Calculated properties

Q: What does MACE-MPA-0 (machine-learned potential) give for tetragonal Mo4 Nb3 Ru1 [No. 123]?
A: The elastic constant C44 is 50.83 GPa, the Poisson's ratio (Hill average) is 0.385, the longitudinal speed of sound in a polycrystal is 6.069 km/s, the transverse speed of sound in a polycrystal is 2.628 km/s and the elastic Debye temperature is 348.4 K.